## HfZr2NbSi4 (Pmmm)
DFT-LDA results
remark: doubtful: it includes the strain energy of another functional's geometry
formation energy: -0.53 eV per atom

## tetragonal ZrSiO4 (#119)
DFT-LDA results
formation energy: -3.25 eV per atom
measured: ZrSiO4 (zircon, I41/amd): formation enthalpy = -2033.4 kJ/mol (298 K)

## CuPt-ordered In2AsSb (R3m)
r2SCAN meta-GGA results
remark: doubtful: it includes the strain energy of another functional's geometry
formation energy: -0.29 eV per atom

## GeSi2O6 (C222)
r2SCAN meta-GGA results
formation energy: -2.57 eV per atom